Computed values

1. amorphous InGaZnO4 (cooled at 3 K/ps), O atom (bonded to 2 In and 1 Ga; 2.92 Å from the defect) at interstitial H (charge -1; as H on metal; nearest metals Ga at 1.6 Å, Zn at 2.0 Å, Ga at 2.7 Å, Ga at 2.8 Å and Zn at 3.0 Å): DFT (r2SCAN) (remark: not checked against measurements; a learned potential made the glass; usually not the lowest form at this charge; without the cell's charged background, about 0.2 eV higher per unit of positive charge; with the core hole its sign may differ) initial-state contribution to the O 1s binding energy shift from the average over O atoms in the defect-free film -0.18 eV, O 1s binding energy shift in the initial-state approximation, relative to the same atom without the defect -0.06 eV